zinc-blende GaP [F-43m], Li on Ga's site, charge -1, spin 1/2, about C3v symmetry, nucleus: P with 3 Ga at 2.34 Å and 1 Li at 2.54 Å, with the most spin by hybrid DFT (HSE06) (remark: the isotropic part lacks core polarization) => principal ³¹P hyperfine value (smallest in size) -23.9 MHz, principal ³¹P hyperfine value (middle in size) -23.9 MHz, principal ³¹P hyperfine value (largest in size) 473 MHz
zincblende Si0.5Ge0.5 [F-43m], phosphorus on the germanium site next to interstitial oxygen (P(Ge)–O(i)), an ordered alloy, charge 0, spin 1/2, about Cs symmetry, nucleus: P with 1 O at 1.59 Å and 3 Si at 2.31 to 2.32 Å, part of the defect and with the most spin by hybrid DFT (HSE06) (remark: this charge is never the stable one; probably depends on the cell's size; sensitive to the k-mesh; the isotropic part lacks core polarization) => principal ³¹P hyperfine value (smallest in size) 326 MHz, principal ³¹P hyperfine value (middle in size) 329 MHz, principal ³¹P hyperfine value (largest in size) 425 MHz